{"compound": "a free-standing (10-10) film of 6 cation layers cut from wurtzite (P63mc) ZnO", "system": "2×1 cell, bare, doped with 1 Be for Zn per 34 Å² cell, dopants in the second cation layer", "method": "r2SCAN+rVV10", "remark": "not checked against measurements", "average effective coordination number (ECN) of beryllium atoms": 4.0, "average Be–ligand distance in the first coordination shell [Å]": 1.692, "mean net atomic charge of Be from Bader analysis [e]": 1.74, "avg. bond-vector change (far from dopants) [Å]": 0.01}